According to r²SCAN+rVV10, BiSeI [Pnma] has a CBM effective mass of 0.35 m0.

At the r2SCAN meta-GGA level, TiSnO4 [Cm] shows a CBM effective mass of 1.50 m0.

At the r²SCAN+rVV10 level, C8HKN4O2 [P2_1/c] shows a CBM effective mass of 5.00 m0.

At the r2SCAN meta-GGA level, spodiosite-type Ca2(AsO4)Cl shows a CBM effective mass of 0.52 m0.

At the r²SCAN+U level, Ca3Fe7Si6O24 [P1] shows a CBM effective mass of 21.00 m0.

At the r²SCAN+U level, SrFe2F6 [C2/m] shows a CBM effective mass of 0.63 m0.

According to r²SCAN+rVV10, CeAgTeS [R-3m] has a CBM effective mass of 6.30 m0.

At the r2SCAN meta-GGA level, Sr3CeTh2N6 [C2/m] shows a CBM effective mass of 3.40 m0.